Computed values

[r2SCAN molecular dynamics] Mo(110)-(2×1)-O, 0.5 ML O in threefold hollow sites, one impact of a neutral 25 eV Xe atom, along the normal, aimed 0.1 Å from the highest Mo atom, closest distance of the line 1.77 Å to O 1.1 Å above the top and 1.78 Å to O 1.1 Å above the top, with the slab at 0 K, depths taken from the host's highest atom, positive beneath, negative above (remark: one trajectory, not a mean): ΔE_pot at 486.2 fs = 8.61 eV, ΔE_pot at 654.2 fs = 6.02 eV
[r2SCAN molecular dynamics] amorphous InGaZnO4 bearing OH, reconstructed and then loaded with 3.4 HF per square nanometre, recoil ejection of Zn from the surface, Zn kicked along the outward surface normal with 10.38 eV, bonded by 3 Zn-O and 1 Zn-F bonds, 1.29 Å beneath the topmost atom, 1.16 nm² supercell, T = 0 K, single trajectory (remark: may be off, as the trajectory didn't conserve energy well; a learned potential made the glass): ΔE_pot at 10.3 fs = 0.60 eV, ΔE_pot at 19.3 fs = 1.40 eV, ΔE_pot at 29.8 fs = 2.80 eV, ΔE_pot at 41.8 fs = 4.72 eV, ΔE_pot at 58.3 fs = 6.68 eV, ΔE_pot at 104.82 fs = 6.20 eV
[r2SCAN molecular dynamics] Si0.5Ge0.5(100)-(2 × 1) with singly H-capped dimer atoms and 1.6 × 10¹⁴ cm⁻² of H replaced by F, recoil ejection of SiF from the surface, collective outward surface-normal recoil of 7.872 eV on SiF, 1 Si-Si and 2 Si-Ge substrate bonds, Si 1.55 Å below the highest atom, 1.22 nm² cell, 0 K, one trajectory: ΔE_pot at 10.3 fs = 1.13 eV, ΔE_pot at 19.3 fs = 2.74 eV, ΔE_pot at 32.8 fs = 4.41 eV, ΔE_pot at 47.8 fs = 4.96 eV, ΔE_pot at 64.3 fs = 5.24 eV, ΔE_pot at 83.8 fs = 5.68 eV
[r2SCAN molecular dynamics] hydroxylated monoclinic HfO2(-111), with 2.3 terminal OH, 2.3 bridging OH and 2.3 H2O per nm², one impact of a neutral 25 eV Ar atom, normally incident, aimed 1.16 Å from H at height 0.2 Å and 1.18 Å from O at depth 0.3 Å, substrate temperature 0 K, depths relative to the highest substrate atom, negative above it (remark: the total energy wasn't well conserved; one trajectory, not a mean): ΔE_pot at 129.5 fs = 9.71 eV, ΔE_pot at 170.2 fs = 9.95 eV, ΔE_pot at 454 fs = 5.76 eV